Simulation summary

formula; space group; case; method; result
tialite (Al2TiO5); -; -0.75% biaxial strain in the (100) plane; PET-MAD-S 1.6 (machine-learned potential); mean atomic volume 10.0 Å³ per atom
YGa3; Pm-3m; -; LDA; formation energy per atom -0.61 eV per atom
NbVTa2; Fm-3m; -; MACE-MPA-0 (machine-learned potential); "Voigt–Reuss–Hill shear modulus 39.22 GPa; VRH-averaged elastic modulus E 109.5 GPa; stiffness matrix element C11 249.4 GPa; stiffness matrix element C12 140.3 GPa; stiffness matrix element C44 31.38 GPa; ν_H 0.397"
InRhF6; R-3; -; r²SCAN0; mean atomic volume 13.1 Å³ per atom
ε-FeSi-type NiSi; -; -; BEEF-vdW; lowest zone-center optical phonon frequency (negative if imaginary) 115.9 cm^-1
Ta3Tl; P4/mmm; at 1.5 GPa; HSE06; mean atomic volume 18.7 Å³ per atom
La2NiZn; R3m; -; r2SCAN; "mean density of states in a window of roughly ±0.2 eV centred on E_F 1.081 states/eV per atom; average Fermi velocity 2.337 10⁵ m/s; ħω_p (directional average) 2.740 eV; ħω_p,ab 3.066 eV; c-axis Drude plasma frequency 1.929 eV; ρ_0λ averaged over transport directions 19.57 10⁻¹⁶ Ω m²"
tetragonal YNbO4; I41/a; -1.5% uniaxial strain along [001]; r2SCAN; ⟨ε_⊥⟩ 0.276 %
ordered Sn0.2Si0.8C; I-4; -; PBEsol; "hole effective mass m_h* harmonically averaged over directions 0.477 m_0; Voigt–Reuss–Hill shear modulus 159.9 GPa; VRH-averaged elastic modulus E 379.6 GPa; stiffness matrix element C11 382.3 GPa; stiffness matrix element C12 93.12 GPa"
Cu7Ga; Fm-3m; -; r2SCAN; room-temperature resistivity 3.7 micro-ohm cm
BaSi2; P4332; +0.5% uniaxial strain along [001]; PBEsol; "strain energy 0.121 meV per atom; uniaxial stress (+ tensile, − compressive) 0.311 GPa"
YZn2Al; R-3m; -; PBEsol; "stiffness matrix element C13 53.62 GPa; stiffness matrix element C33 86.96 GPa; stiffness matrix element C44 46.72 GPa; ħω_p (directional average) 5.289 eV; ħω_p,ab 5.203 eV; c-axis Drude plasma frequency 5.457 eV"
NaAg3ZrSe4; P-43m; -; PET-OMat-S+D3(BJ) (machine-learned potential); mean atomic volume 26.8 Å³ per atom
Zn6SSe5; P3m1; -; PET-OMat-S (machine-learned potential); "stiffness matrix element C44 23.53 GPa; ν_H 0.292; longitudinal acoustic velocity (polycrystalline average) 4.354 km s⁻¹; shear sound speed (polycrystalline) 2.360 km s⁻¹; Debye temperature (elastic) 275.5 K"
CdGaAsSe; R3m; -; HLE16; electron band mass 0.06 m_0
CaPd2AsP3; Imm2; -; r2SCAN; lowest zone-center optical phonon frequency (negative if imaginary) 53.46 cm^-1